## SrCaGaSi (space group Amm2, orthorhombic)
r2SCAN results
per-atom electron population of the occupied Ga(4s) states: 1.4
mean energy of the filled gallium 4s states measured from the Fermi level: -6.02 eV
per-atom electron population of the occupied Ga(4p) states: 2.9
mean energy of the filled gallium 4p states measured from the Fermi level: -1.81 eV
per-atom electron population of the occupied Si(3p) states: 3.6
mean energy of the filled silicon 3p states measured from the Fermi level: -1.84 eV

## Fe2Rh9Ir (space group P4/mmm, tetragonal)
r2SCAN results
per-atom electron population of the occupied Fe(3d) states: 6.4
mean energy of the filled iron 3d states measured from the Fermi level: -3.72 eV
per-atom electron population of the occupied Rh(4d) states: 8.2
mean energy of the filled rhodium 4d states measured from the Fermi level: -3.02 eV
per-atom electron population of the occupied Ir(5d) states: 7.8
mean energy of the filled iridium 5d states measured from the Fermi level: -3.72 eV